Computed values

According to PBEsol + spin-orbit coupling, Zr2CSb in P6_3/mmc, #194 has a resistivity ρ_a at room temperature of 20 μΩ cm and an electrical resistivity along the c axis at room temperature of 33 μΩ cm. According to PBEsol + spin-orbit coupling, InPt5Si in P4/mmm, #123 has a resistivity ρ_a at room temperature of 20 μΩ cm and an electrical resistivity along the c axis at room temperature of 35 μΩ cm.